Computed values

Crystal & System & Functional & Remark & Result \\
\hline
on Ir(111), the step BH₂OC(CH₃)(CHC(CH₃)(O))(a) → acac(a) + BH₂(a) & acac: acetylacetonate & optB88-vdW//rev-vdW-DF2 & not checked against measurements & reaction energy for separately adsorbed reactants and products 0.49 eV \\
non-crystalline In–Ga–Zn oxide with [In]:[Ga]:[Zn] = 1:1:2 & O atom (bonded to 1 Ga and 2 Zn; 2.83 Å from the defect) at an O vacancy holding one H (charge +1; as H on metal; the missing O was bonded to 2 In and 2 Zn; nearest metals Zn at 1.9 Å, In at 2.1 Å, In at 2.5 Å, Zn at 3.0 Å and Ga at 3.4 Å) & r2SCAN & not checked against measurements; a learned potential made the glass; without the cell's charged background, about 0.2 eV higher per unit of positive charge; with the core hole its sign may differ & O 1s binding energy shift without final-state effects, relative to the O average in the defect-free film -0.48 eV; O 1s BE shift (initial state only, same atom, defective minus pristine) 0.10 eV \\